Computed values

Calculations on D022 TaNi3 (space group I4/mmm) with SevenNet-l3i5 (machine-learned potential) yield a heat of formation of -0.38 eV/atom.
With PBEsol, we obtain for Mo3N2 (space group R3m, no. 160) a heat of formation of -0.37 eV/atom.